Simulation summary

With HSE06, we obtain for TaN(001)/a-SiO2/TaN(001) stack with 4.0 excess O nm⁻² and an interstitial H (in the electrode, 3.2 Å from interface 1, 8.0×10¹³ cm⁻²) (remark: one site in one model; not checked against measurements) a formation energy at the metal gate Fermi level, chemical potential from H2 molecules of 1.48 eV.

With r²SCAN, we obtain for interstitial H in a stack of amorphous HfO2 and amorphous SiO2 between TiN(001) electrodes with 1.7 more O per nm² (4.0 Å from the electrode's outer plane at interface 1 (with the amorphous HfO2), in the amorphous HfO2, 8.6×10¹³ per cm²) (remark: one site in one model; includes a wider rearrangement of the stack; only one void was searched; not checked against measurements) a formation energy at the metal gate Fermi level, chemical potential from H2 molecules of 0.03 eV.

With LAK, we obtain for N on O's site in a stack of monoclinic HfO2(010) between TiN(001) electrodes with 3.7 more O per nm² (4.3 Å from the electrode's outer plane at interface 1, in the monoclinic HfO2, at a site bonded to 3 Hf, 9.4×10¹³ per cm²) (remark: one site in one model; not checked against measurements) a defect formation energy for electrons exchanged with the electrode Fermi level, with respect to N2 and O2 molecules of 3.75 eV.

Calculations on interstitial O in a heterostructure of monoclinic HfO2(010) between Mo(110) electrodes (in m-HfO2, 6.2 Å from the electrode surface plane at interface 1, areal density 9.4×10¹³ cm⁻²) with HSE06 (remark: one site in one model; the defect moves or rebonds away from this site; only one void was searched; not checked against measurements) yield a formation energy at the metal gate Fermi level, chemical potential from O2 molecules of -4.11 eV.